formula  symmetry  functional  crystallographic density D_x [g/cm³]  decomposition energy (negative if stable) [meV atom⁻¹]  cohesive energy [eV per atom]
AgMg2GaS4  I-42m  r²SCAN+rVV10  3.36  27  3.90